Calculated properties

[r2SCAN] tetragonal Rb5AgO2Te [#123], Zn replacing Ag (Zn_Ag), site fraction 1/4: unit cell dimension a = 5.673 Å, unit cell dimension c = 9.581 Å, ⟨d⟩ from the doped site to its 2 NNs = 1.759 Å, ΔV/V (per-atom volumes) = 0.391 %
[HSEsol] Sc6GeSe2S3 [C2/m], (010) surface, 11.2 Å film: DOS within ~0.2 eV of E_F = 0.365 states/eV per atom
[EV93] LiDySe2 [R-3m], (11-20) surface, 4.0 Å film: largest on-site spin moment = 4.759 μ_B
[r²SCAN+SOC] WSi4C5 [R3m]: DOS within ~0.4 eV of E_F = 0.231 states/eV per atom
[PBEsol+DMFT] VPt3 [Pm-3m], Na substituting for Pt, 1 in 24: max. long-lived d moment (PM state) = 1.459 μ_B, largest unscreened (instantaneous) d-shell local moment = 2.274 μ_B
[r²SCAN+D3(BJ)] monoclinic NbW3S8 [#6], free-standing 2D crystal, 2-layer-thick film: avg. NN distance r_NN = 2.407 Å, out-of-plane distance between the outermost atoms = 9.208 Å, average layer-to-layer distance = 6.075 Å
[Stillinger-Weber (force field)] trigonal CdHg2ZnS4 [#156]: G_Hill = 30.41 GPa, E_Hill = 80.41 GPa, elastic stiffness c11 = 120.3 GPa, elastic stiffness c12 = 54.46 GPa, elastic stiffness c13 = 51.03 GPa, elastic stiffness c33 = 123.8 GPa
[N12] tetragonal Sc3RhCo2 [#123]: computed bandgap = 0.0 eV
[v2-sregTM] tetragonal Ti2Ga5 [#127], (100) slab, d_slab = 18.1 Å: work function φ = 3.9 eV
[PET-OMat-S (machine-learned potential)] tetragonal Zr4MoGe3 [#140]: elastic stiffness c44 = 29.21 GPa, VRH Poisson's ratio = 0.318, isotropic aggregate V_P = 5.253 km/s, shear sound speed (polycrystalline) = 2.717 km/s, θ_D from the mean sound velocity = 341.6 K
[BEEF-vdW] cobalt(IV) oxide (CoO2), free-standing 2D crystal: work function φ = 8.0 eV
[SevenNet-l3i5 (machine-learned potential)] rhombohedral palladium monotelluride (PdTe) [#160], (11-20) slab, d_slab = 22.1 Å: surface energy γ = 0.3 J/m2
[HSE12] orthorhombic Zr2TiSnO8 [#21] (remark: doubtful: it includes the strain energy of another functional's geometry): alloy formation enthalpy from the I-4m2 parent compounds ZrTiO4 and ZrSnO4 = 0.266 meV atom⁻¹
[r2SCAN] trigonal HfPd3Al2 [#164], In replacing Pd (In_Pd) (next to 7 Al, 1 Hf and 6 Pd), site fraction 1/18: unit cell dimension a = 4.444 Å, unit cell dimension c = 11.15 Å, ⟨d⟩ from the doped site to its 14 NNs = 2.926 Å, ΔV/V (per-atom volumes) = 1.692 %
[PBEsol] monoclinic Sr2AlBiO6 [#14], neutral Bi vacancy (V_Bi), 40-atom cell, chemical potentials of the pure elements (remark: doubtful: two programs disagree under PBEsol): defect formation energy = 9.2 eV
[r²SCAN+D3(BJ)] TaMo3Se8 [Imm2]: DOS within ~0.4 eV of E_F = 0.293 states/eV per atom
[PBEsol] SnSTe [Imma], (110) surface, 5.5 Å film: ionization energy = 4.8 eV
[r2SCAN] Zr2Pd3NiAl2 [P3m1], (11-20) surface, 8.4 Å film: work function φ = 4.3 eV
[r²SCAN+D3(BJ)] monoclinic Ba3In2P4 [#15], Si replacing P (Si_P) (site 1 of 2), site fraction 1/16: total spin moment m_s of the cell = 1 μ_B, largest on-site spin moment = 0.345 μ_B
[PET-OMat-S (machine-learned potential)] monoclinic Ca2Zn2AsPH2 [#8]: formation energy = -0.7 eV per atom
[HSE06] Co3PdNi2 [P4/mmm], (101) surface, 7.3 Å film: work function φ = 4.3 eV
[SOGGA] TiPdP, (001) thin film, ~11 Å thick, indexed on the ordered crystal's axes: DOS within ~0.2 eV of E_F = 0.920 states/eV per atom
[r2SCAN] tetragonal Ti6CuZn [#123], Ag replacing Cu (Ag_Cu), site fraction 1/4: DOS within ~0.4 eV of E_F = 1.255 states/eV per atom
[HSE06] hexagonal V3GaC2 [#194]: DOS within ~0.4 eV of E_F = 0.380 states/eV per atom